DFT results

Q: What does r2SCAN+D3(BJ) give for K4SbP2 (space group Cmcm) (remark: doubtful: it includes the strain energy of another functional's geometry)?
A: The excess enthalpy over a mechanical mixture of Cmcm K4Sb3 and Cmcm K4P3 is 48.32 meV atom⁻¹.